Simulation summary

Within DFT-PBE, monoclinic Mo1 O6 W1 (P21/m, monoclinic) (uniaxially strained by -3% along [001]) is found to have an energy difference ΔE with respect to the unstrained lattice of 5.834 meV atom⁻¹ and a uniaxial normal stress (compression negative) of -4.133 GPa.
tetragonal Hf1 O8 Ti1 Zr2 (I-42m, tetragonal) (+2.25% biaxial strain parallel to (001), zero out-of-plane strain) was studied in GW (G0W0 from PBE), where its calculated energy band gap equals 5.20 eV.
Within SevenNet-0+D3(BJ) (machine-learned potential), half-Heusler TiNiSn (F-43m) (+1.5% biaxial strain in the (001) plane) is found to have an energy difference ΔE with respect to the unstrained lattice of 4.292 meV atom⁻¹ and a half-trace of the in-plane stress tensor (compression negative) of 2.717 GPa.
orthorhombic Nb1 O6 Sb1 Sr2 (Pmm2, orthorhombic) was studied in DFT-PBEsol, where its calculated energy band gap equals 0.00 eV.
cubic germanium monosulfide (Fm-3m, cubic) was studied in PET-OMat-S (machine-learned potential), where its formation enthalpy equals -0.21 eV atom⁻¹. Experimentally, GeS (Pnma) has a formation enthalpy of -69 kJ/mol (298 K).
Within DFT-PBE, SnSiO4 (P2) (+2% biaxial strain in the (001) plane, other dimensions held) is found to have an energy difference ΔE with respect to the unstrained lattice of 2.435 meV atom⁻¹ and a half-trace of the in-plane stress tensor (compression negative) of 1.194 GPa.
orthorhombic Hf1 O4 Sn1 (Cmmm, orthorhombic) (in the SnGeO4 lattice) was studied in PET-OMat-S+D3(BJ) (machine-learned potential) (remark: without LO-TO splitting), where its highest Γ-point phonon frequency equals 925 cm^-1.
Sr2TiNbO6 (P4/mmm) was studied in vdW-DF-cx, where its density of states N(E) averaged over approximately EF ± 0.2 eV equals 0.201 states/eV per atom.
Within DFT-PBEsol, orthorhombic sodium nitrite (NaNO2) (Imm2, orthorhombic) (+1.5% shear deformation between [001] and [100]) is found to have a lowest zone-center optical phonon frequency (negative if imaginary) of 129.1 cm^-1, a mean clamped-ion dielectric constant of 2.281 and an orientationally averaged refractive index in the long-wavelength limit of 1.510. In experiments on unstrained NaNO2 (Imm2), the refractive index is 1.651 (single crystal, greatest principal value, typical value).
Within MACE-MPA-0 (machine-learned potential), rhombohedral Mn3 Na2 Nb1 O8 (R-3m, rhombohedral) (remark: not the ground state) is found to have a lowest zone-center optical phonon frequency (negative if imaginary) of -324.3 cm^-1.
Within DFT-PBE, V3O4 (Fd-3m) (on the lattice of Fe3O4) is found to have a spin polarization near the Fermi level of 28.23 % and a largest single-site spin moment (m_max) of 1.442 μ_B.
Within DFT-PBE, monoclinic Br1 Fe1 P1 Rb1 (Cc, monoclinic) (uniaxial ε_[001] = +3%, ε⊥ = 0) (remark: doubtful) is found to have a density of states N(E) averaged over approximately EF ± 0.2 eV of 0.716 states/eV per atom, an energy difference ΔE with respect to the unstrained lattice of 5.979 meV atom⁻¹ and a uniaxial normal stress (compression negative) of 2.098 GPa.